First-principles data

SrOsIrSi2 (I-4m2) / r2SCAN / average volume per atom 18 Å³/atom
Mg2Sc3N4 (R-3m, #166) / r2SCAN / average volume per atom 13 Å³/atom
SrCaSn2O6 (R-3) / r2SCAN / average volume per atom 14 Å³/atom
Ni2AlSi (Fm-3m, #225) / r2SCAN / average volume per atom 11 Å³/atom